Computed values

We ran rigid-ion Morse (force field) on NiCr2SnO6 (space group R3) and found that its bulk modulus is 205 GPa.